DFT results

With rev-vdW-DF2, we obtain for MoHCp(CO)2 adsorbed on Mo(110) (remark: some starts fell apart, so it may be short-lived) a r_max(C–O), adsorbate-internal bonds of 1.37 angstrom and a Mo–H bond length in the adsorbate of 1.91 angstrom.